## Ti<sub>3</sub>CrRu<sub>4</sub> (P4/mmm, tetragonal)
r2SCAN results
product of resistivity and electron mean free path along the least favourable axis: 42.6 ×10⁻¹⁶ Ω m²

## YTiB4 (P6/mmm)
r2SCAN results
product of resistivity and electron mean free path along the least favourable axis: 14.5 ×10⁻¹⁶ Ω m²

## Mo<sub>5</sub>Cr (Cmmm, orthorhombic)
r2SCAN results
product of resistivity and electron mean free path along the least favourable axis: 11.1 ×10⁻¹⁶ Ω m²
charge-current spin polarization P<sub>j</sub>: -19 %

## Mg2CuGa (Cmcm)
r2SCAN results
product of resistivity and electron mean free path along the least favourable axis: 34.1 ×10⁻¹⁶ Ω m²

## Mg<sub>2</sub>Rh<sub>5</sub>ZnP<sub>2</sub> (P4/mbm, tetragonal)
r2SCAN results
product of resistivity and electron mean free path along the least favourable axis: 48.0 ×10⁻¹⁶ Ω m²

## In<sub>2</sub>SnBi<sub>3</sub> (P2<sub>1</sub>/m, monoclinic)
r2SCAN+rVV10 results
product of resistivity and electron mean free path along the least favourable axis: 16.9 ×10⁻¹⁶ Ω m²

## Ba<sub>3</sub>RhGa<sub>3</sub> (C2/m, monoclinic)
r2SCAN results
product of resistivity and electron mean free path along the least favourable axis: 89.8 ×10⁻¹⁶ Ω m²

## Sr2Pt4SnBi3 (P-4m2)
r2SCAN+rVV10 results
product of resistivity and electron mean free path along the least favourable axis: 40.2 ×10⁻¹⁶ Ω m²

## AcPd<sub>3</sub>Au<sub>2</sub> (P6/mmm, hexagonal)
r2SCAN results
product of resistivity and electron mean free path along the least favourable axis: 27.5 ×10⁻¹⁶ Ω m²

## BaIrSn2 (Cmcm)
r2SCAN results
product of resistivity and electron mean free path along the least favourable axis: 33.6 ×10⁻¹⁶ Ω m²

## calcium diantimonide (P2<sub>1</sub>/m, monoclinic)
r2SCAN+rVV10 results
product of resistivity and electron mean free path along the least favourable axis: 132 ×10⁻¹⁶ Ω m²

## La3CoPd (P21/c)
r2SCAN results
product of resistivity and electron mean free path along the least favourable axis: 40.4 ×10⁻¹⁶ Ω m²

## Zr<sub>2</sub>Se (Pnnm, orthorhombic)
r2SCAN results
product of resistivity and electron mean free path along the least favourable axis: 48.6 ×10⁻¹⁶ Ω m²

## Ca<sub>2</sub>MgPd (P4/mmm, tetragonal)
r2SCAN results
product of resistivity and electron mean free path along the least favourable axis: 13.7 ×10⁻¹⁶ Ω m²

## Rh4Zn3Ge (I4/mmm)
r2SCAN results
product of resistivity and electron mean free path along the least favourable axis: 13.3 ×10⁻¹⁶ Ω m²

## Mn<sub>2</sub>CoIn (Imm2, orthorhombic)
r2SCAN results
product of resistivity and electron mean free path along the least favourable axis: 73.4 ×10⁻¹⁶ Ω m²

## BiWO<sub>2</sub> (R-3m, rhombohedral)
r2SCAN+U results
product of resistivity and electron mean free path along the least favourable axis: 244 ×10⁻¹⁶ Ω m²

## Sr<sub>2</sub>MnPt<sub>3</sub>Ge<sub>4</sub> (P-4m2, tetragonal)
r2SCAN results
product of resistivity and electron mean free path along the least favourable axis: 62.1 ×10⁻¹⁶ Ω m²
charge-current spin polarization P<sub>j</sub>: 11 %

## BaLaCu<sub>2</sub>As<sub>2</sub> (P-3m1, trigonal)
r2SCAN results
product of resistivity and electron mean free path along the least favourable axis: 212 ×10⁻¹⁶ Ω m²

## AgSe<sub>2</sub> (Pnnm, orthorhombic)
r2SCAN results
product of resistivity and electron mean free path along the least favourable axis: 18.2 ×10⁻¹⁶ Ω m²

## Cu5Zn4Al (P4/mmm)
r2SCAN results
product of resistivity and electron mean free path along the least favourable axis: 10.1 ×10⁻¹⁶ Ω m²

## Ru<sub>2</sub>AuAl<sub>3</sub> (Cmmm, orthorhombic)
r2SCAN results
product of resistivity and electron mean free path along the least favourable axis: 25.5 ×10⁻¹⁶ Ω m²

## Y<sub>3</sub>Zn<sub>4</sub>In<sub>2</sub> (C2/m, monoclinic)
r2SCAN results
product of resistivity and electron mean free path along the least favourable axis: 22.3 ×10⁻¹⁶ Ω m²
charge-current spin polarization P<sub>j</sub>: -3 %

## SrMg<sub>4</sub>Al (Pmma, orthorhombic)
r2SCAN results
product of resistivity and electron mean free path along the least favourable axis: 37.5 ×10⁻¹⁶ Ω m²

## Sc3Hf2Zr3 (Immm)
r2SCAN results
product of resistivity and electron mean free path along the least favourable axis: 13.7 ×10⁻¹⁶ Ω m²

## Sr<sub>5</sub>Sn<sub>3</sub> (I4/mcm, tetragonal)
r2SCAN results
product of resistivity and electron mean free path along the least favourable axis: 551 ×10⁻¹⁶ Ω m²

## Nb4AuGaC2 (P-6m2)
r2SCAN results
product of resistivity and electron mean free path along the least favourable axis: 81.5 ×10⁻¹⁶ Ω m²

## TaRh<sub>2</sub>Te<sub>6</sub> (C2/m, monoclinic)
r2SCAN+rVV10 results
product of resistivity and electron mean free path along the least favourable axis: 40.0 ×10⁻¹⁶ Ω m²

## Ag7SnTe6 (R3)
r2SCAN+rVV10 results
product of resistivity and electron mean free path along the least favourable axis: 52.7 ×10⁻¹⁶ Ω m²

## Mg<sub>5</sub>In<sub>6</sub>Al (Immm, orthorhombic)
r2SCAN results
product of resistivity and electron mean free path along the least favourable axis: 10.9 ×10⁻¹⁶ Ω m²

## Sr2Cu4InSn3 (P-4m2)
r2SCAN results
product of resistivity and electron mean free path along the least favourable axis: 17.9 ×10⁻¹⁶ Ω m²

## Zr<sub>2</sub>BBi (P6<sub>3</sub>/mmc, hexagonal)
r2SCAN results
product of resistivity and electron mean free path along the least favourable axis: 16.9 ×10⁻¹⁶ Ω m²